Simulation summary

We ran PBEsol on HSE06 geometries on the (Y_Zr–Y_Zr) defect complex in baddeleyite (zirconium dioxide) (charge -1, spin 1/2, about C1 symmetry, nucleus: Zr with 7 O at 2.06 to 2.24 Å, 2.12 Å from the atom with the most spin) (remark: this charge is never the stable one; the isotropic part is numerically unsure by about 3 MHz; the isotropic part lacks core polarization) and found that its ⁹¹Zr Fermi contact term A_iso is 8.25 MHz.
We ran r2SCAN meta-GGA on Ge migration along the Ti-terminated Cu(111)/TiN(111) coincidence interface (4:3 surface unit cells, twist angle 30°, in-plane strain in TiN of -2.4% and -2.4%) (remark: this method missed its lab check; an idealized interface) and found that its Ge–V pair migration energy along [-101] (Cu sites) is 0.81 eV and its Ge–V pair migration energy along [1-21] (Cu sites) is 0.81 eV.
When near-interfacial O_i defect in an a-HfO2/a-In2O3 stack (5.0 Å from interface 2 in a-In2O3, coordinated by 2 In and 1 O in the +2 charge state and by 3 In in the -2 charge state) is calculated with TASK (remark: one site in one model; a metastable level in HSE06; the glass itself may hold the carrier; the defect moves or rebonds away from this site; its depth differs with its charge; the same calculation in HSE06 missed its lab check), the +2/+1 trap level above the valence band edge of amorphous In2O3 is 0.90 eV.
We ran r2SCAN+rVV10 on the reaction ZnEt2 → ZnEt* + Et* (dissociative adsorption) on bare monoclinic WO3(001) (1.08 nm² cell) (remark: not checked against measurements; crowded by its periodic images) and found that its adsorption energy of the reactant before it reacts (negative values mean binding) is -1.06 eV.
When Zr(NEtMe)4 adsorbed on GaN(0001), with NH2 on three in four of the top Ga atoms and NH3 on the rest (0.95 intact molecules per nm²) is calculated with rev-vdW-DF2//r2SCAN+rVV10 (remark: not checked against measurements; the slab has an unscreened polarization field), the Ead (negative values indicate attraction to the surface) is -0.81 eV.
We ran r2SCAN meta-GGA on an O atom (bonded to 4 In; 2.72 Å from the defect) at an O vacancy holding one H (charge +1; as H on metal; the missing O was bonded to 3 In; nearest metals In at 1.9 Å, In at 2.1 Å, In at 2.3 Å, In at 3.1 Å and Ga at 3.3 Å) in non-crystalline In–Ga–Zn oxide with [In]:[Ga]:[Zn] = 2:1:1 (remark: such values missed their lab check; a learned potential made the glass; the sign means little, as η is near 1) and found that its nuclear quadrupole coupling constant C_Q of ¹⁷O is -3.36 MHz and its asymmetry parameter of the nuclear quadrupole interaction is 0.97.
We ran r2SCAN meta-GGA on Ni-site B in amorphous Ni55W45 (arithmetic mean over sites) (remark: not checked against measurements; a learned potential made the glass; only 2 sites gave a value; sites were chosen for an easy hop of the host's atom) and found that its migration barrier into a neighboring Ni vacancy is 0.70 eV.
We ran r2SCAN meta-GGA on an O atom (neighbours In at 2.05 Å (which has 5 O), In at 2.06 Å (5 O), In at 2.16 Å (6 O); 2.6 Å from the defect) at an O vacancy (charge +2; the missing O was bonded to 4 In; nearest metals In at 2.3 Å, In at 2.4 Å, In at 2.5 Å, In at 2.8 Å and In at 3.0 Å) in amorphous ternary oxide containing indium and gallium in a mole ratio of 2 to 1 (remark: not checked against measurements; a learned potential made the glass; without the cell's charged background, about 0.2 eV higher per unit of positive charge; with the core hole its sign may differ) and found that its initial-state O 1s core-level binding energy shift relative to the O average in the defect-free film is 0.76 eV and its change in the atom's initial-state O 1s binding energy on introducing the defect is 0.64 eV.
We ran ωB97M-V//ωB97X-D3(BJ) on Zr(NH2)Cl3 + NH3 → Zr(NH2)2Cl2 + HCl (gas-phase protonolysis) (remark: this method missed its lab check on transition metals' reaction enthalpies) and found that its ΔH_rxn at 298 K is 82.0 kJ mol⁻¹, its ΔGr at 1 bar and 100 °C is 87.4 kJ mol⁻¹, its ΔGr at 1 bar and 200 °C is 88.2 kJ mol⁻¹, its ΔGr at 1 bar and 300 °C is 88.7 kJ mol⁻¹ and its ΔGr at 1 bar and 400 °C is 89.0 kJ mol⁻¹.
We ran rev-vdW-DF2//r2SCAN+rVV10 on the etch step *AlF + HF(g) → *AlF-F + H (on 1 O), where F is shared with Al (HF splitting its H-F bond; once the site has reacted with 1 HF) on pristine (1-102) facet of α-Al2O3 (1.22 nm² surface cell) (remark: not checked against measurements) and found that its energy change on forming the product from the separated reactants is -1.01 eV.
We ran r2SCAN-D4 on a saddle from the learned potential OrbMol-v2 on the gas-phase oxidative addition Rh(EtCp) + GeH4 → RhH(EtCp)(GeH3) (remark: not checked against measurements; DFT didn't confirm this saddle) and found that its transition-state electronic energy relative to the separated reactants, triplet path, step 2 of 2 is -140.2 kJ mol⁻¹.
We ran HSE06 hybrid DFT on the (Zr_Hf–C_O) defect complex in monoclinic hafnia in P21/c, No. 14 (charge -1, spin 1/2, on the O site with 4 Hf at a mean 2.20 Å, about C1 symmetry, nucleus: O with 3 Hf at 2.04 to 2.15 Å, 2.92 Å from the atom with the most spin) (remark: this charge is never the stable one) and found that its ¹⁷O HFC principal value Aii (lowest in magnitude) is -3.75 MHz, its ¹⁷O principal hyperfine coupling constant (middle by magnitude) is -3.86 MHz, its ¹⁷O HFC principal value Aii (greatest in magnitude) is -15.1 MHz and its A_iso^core(¹⁷O) is 2.92 MHz.
When the (C_O–As_Si) defect complex in α-quartz silica (N↑ − N↓ equivalent to 2 μB at q = +3 and 1 μB at q = +2, higher-lying local minimum at q = +2) is calculated with DD-r2SCAN (remark: it has rearranged away from the named sites; one charge is never the lowest (negative U); the same atoms are lower as another defect; the spin is unsure; the pair isn't bound at some charges; an unsure charge correction; such values missed their lab check), the full width at half maximum of the emission band at 0 K for electron capture at charge +3 is 0.67 eV and the FWHM at 0 K of the luminescence from hole capture by a centre of charge +2 is 0.61 eV.
We ran DD-PBE0 on HSE06 geometries on the (Se_As–O_As) defect complex in zinc-blende gallium arsenide (charge +1, spin 1/2, about Cs symmetry, nucleus: As with 4 Ga at 2.45 to 2.47 Å, 10.24 Å from the atom with the most spin) (remark: this charge is never the stable one; the isotropic part lacks core polarization) and found that its ⁷⁵As isotropic hyperfine coupling constant a_iso is 9.11 MHz and its axial component T of the As-75 hyperfine tensor (A∥ = a_iso + 2T) is 1.97 MHz.
We ran HSE06 hybrid DFT on the Pd_Al defect in cubic GaAl3P4 in P-43m, No. 215 (alloy with an ordered atomic arrangement) and found that its full width at half maximum of the emission band at room temperature for electron capture at charge 0 is 0.26 eV.
We ran rev-vdW-DF2 on r2SCAN+rVV10 geometries on one Zr atom on free-standing monolayer 1H-MoS2 with Re in place of one Mo (remark: not checked against measurements) and found that its out-of-plane migration barrier through the layer from the landing site is 2.05 eV.
When gaseous Re(SiH2Cl)Cl4 is calculated with ωB97M-V//ωB97X-D3(BJ), the 2S+1 (ground state) is 3.
We ran rev-vdW-DF2//r2SCAN+rVV10 on the removal of one surface atom as RhBr3(g) on initially clean Rh(100) after adsorption of 7.0 Br atoms per nm² (1.15 nm² surface cell) (remark: not checked against measurements; an upper bound; its electronic state is in doubt; r2SCAN+rVV10's magnetism here may be an artefact) and found that its lowest removal energy found among the sites, with any ligands supplied by the surface is 6.53 eV.
We ran r2SCAN+rVV10 on rescaled rev-vdW-DF2 geometries on diffusion of F toward the bulk at the Ni/Si-terminated NiSi(111) surface (axis setting b < a < c, 1.3 F atoms nm⁻², from the most stable adsorption site to that in the 0–2.15 Å depth window) (remark: not checked against measurements; a whole plane shifted sideways, so it may depend on the slab's size; the saddle leads to a state with a displaced host atom) and found that its overall activation barrier Ea (not ZPE-corrected) is 3.94 eV.
When C on O's site in hexagonal La2O3 in P-3m1 (net spin 1 μB at charge +3 and 2 μB at charge +2, in a metastable form at charge +2) is calculated with r2SCAN meta-GGA (remark: one charge is never the lowest (negative U); such values missed their lab check), the E_rel (q = +3, from the q = +2 geometry) is 1.08 eV, the electron–phonon coupling strength (Huang–Rhys factor) in charge state +3, from the geometry of charge state +2 is 47, the effective vibrational energy ħΩ of the charge +3 state along the +3/+2 configuration coordinate is 18 meV and the effective vibrational energy ħΩ of the charge +2 state along the +3/+2 configuration coordinate is 17 meV.
We ran r2SCAN+rVV10 on AlN(0001), with OH on three in four of the top Al atoms and H2O on the rest, after adsorbing 1.0 HCl per nm² (1.00 nm² cell) (remark: a rebuilt layer, which a real surface needn't reach; the polar slab has an unscreened field; the starting surface has a lower form) and found that its change in the vacuum level from the unmodified surface, with potentials aligned deep in the slab is 0.80 eV.
We ran ωB97M-V/C-PCM//B3LYP-D4 on Ge-Ge scission by NH2O⁻(aq) (Ge model cluster: GeH(GeH3)(OH)-GeH3) (explicit solvation by 3 further H2O, 1 mol dm⁻³ etchant, by an associative mechanism) (remark: this method missed its lab check; no saddle was found, so a constrained structure stands in for it) and found that its G_rel of the 1st TS (forming Ge–O bond, 25 °C, zero at separated reactants) is 30.4 kJ mol⁻¹.
When an ordered monolayer of the phosphonic acid C10H6F17O3P (R-PO(OH)2 → RPO3H* + ½ H2, R = 1H,1H,2H,2H-perfluorodecyl) on bare θ-TaN(0001), ending in Ta (2.69 molecules per nm², 1 per cell) is calculated with optB88-vdW on rev-vdW-DF2 geometries (remark: not checked against measurements; the uncoated surface has a lower, rebuilt form; a packing that reacted further is lower, so the layer may not last), the ΔE_rxn per molecule (vs uncoated surface + gas, negative if favourable) is -4.11 eV.
We ran r2SCAN+rVV10 on a rutile-type GeO2(110) slab with 3.7 HF per nm² adsorbed on its originally bare surface (1.07 nm² surface cell) (remark: from a provisional projection; sensitive to the slab's thickness) and found that its initial mean ICOHP of intact O–Ge backbonds, surface O later bonded to 1 added H is -7.64 eV and its mean ICOHP of the intact O–Ge back bonds after modification, for surface O bonded to 1 added H is -5.21 eV.
We ran r2SCAN+rVV10 on one N2 molecule in Y2O3 in non-crystalline form (remark: not checked against measurements; a learned potential made the glass; in some cells counted from a lower form of the glass) and found that its median lowest-site insertion energy E_ins (5 cells, free-gas reference, negative = bound) is 0.27 eV and its dissolution energy at the most favorable site including zero-point energy (referenced to the free gas, negative for binding, median across 5 cells) is 0.34 eV.
We ran RPBE on rescaled rev-vdW-DF2 geometries on outward diffusion of O at the Si-terminated ZrSi2(021) surface (axes c < a < b, the most weakly bound atom of an adsorbed layer of 9.8 O atoms/nm² (6 per cell), with the others left on the surface, from its most stable site 2.58 to 5.16 Å deep to that up to 2.58 Å deep) (remark: not checked against measurements) and found that its overall activation barrier Ea (not ZPE-corrected) is 1.02 eV.
When the B_Be defect in bromellite (beryllium oxide) (net magnetization 0 μB (q = +1), 1 μB (q = 0)) is calculated with HSE06 hybrid DFT (remark: one charge is never the lowest (negative U); from an extrapolated curve; such values missed their lab check), the E_rel (q = 0, from the q = +1 geometry) is 3.48 eV.
We ran PBE0-D3(BJ)/SMD//B3LYP-D4 on the reaction of H3PO4 with Zr(OH)3–OZr(OH)3 (model compound for ZrO2) that cleaves the Zr–O linkage in aqueous solution (4 additional explicit water molecules, 1 M etchant, pathway in which the metal first binds the incoming group) (remark: this method missed its lab check; the change with temperature is unreliable; a lower path may exist; the metal has fewer neighbors than in many solids, so may react far more easily than its film; the metal may hold too few waters; ωB97M-V's barriers on metals are below measured ones; forms with a further bridge, which can be much lower, were left out) and found that its common logarithm of the transition-state theory (TST) rate per bond per second in 1 molar etchant at 80 °C is 4.2 and its common logarithm of the transition-state theory (TST) rate per bond per second in 1 molar etchant at 160 °C is 5.7.
We ran RPBE on r2SCAN geometries on Ga on Ru's site in amorphous Ru72B28 (mean over sites) (remark: not checked against measurements; a learned potential made the glass; some hops differ from the host atom's; sites were chosen for an easy hop of the host's atom) and found that its impurity–vacancy binding energy with a neighboring V_Ru (positive values mean attraction) is 0.24 eV.
When the gas-phase oxidative addition of HF to Ru(CO)3 to form RuHF(CO)3 is calculated with PW6B95-D3(BJ)//ωB97X-D3(BJ) (remark: the same calculation in ωB97M-V missed its lab check on transition metals' reaction enthalpies), the ΔH_rxn at 298 K is -132.5 kJ mol⁻¹.
We ran r2SCAN meta-GGA on an O atom (bonded to 1 In and 3 Zn; 3.02 Å from the defect) at an O vacancy (charge 0; the missing O was bonded to 2 In and 1 Zn; nearest metals Zn at 1.6 Å, In at 1.7 Å, In at 1.8 Å, In at 3.3 Å and Zn at 3.6 Å) in amorphous ternary oxide containing indium and zinc in a mole ratio of 1 to 2 (remark: not checked against measurements; a learned potential made the glass; with the core hole its sign may differ) and found that its initial-state O 1s core-level binding energy shift relative to the O average in the defect-free film is -0.41 eV and its change in the atom's initial-state O 1s binding energy on introducing the defect is 0.11 eV.
When the product-side complex on the gas-phase ligand-exchange pathway from TaBr5 + GeH4 to TaHBr4 + GeH3Br (spin multiplicity 1) is calculated with PW6B95-D3(BJ)//ωB97X-D3(BJ) (remark: not checked against measurements), the 298 K enthalpy referenced to the isolated reactants is 17.5 kJ mol⁻¹.